Calculated properties

compound, symmetry, method, electrical resistivity due to phonon scattering at 300 K in the direction of highest conductivity (r²SCAN plus any spin-orbit coupling correction) [μΩ cm]
β-MoGe2, I4/mmm, DFT-r2SCAN, 19.93